- BiPd₂Te₃ in P2₁, No. 4: DFT-r2SCAN formation energy -0.3 eV/atom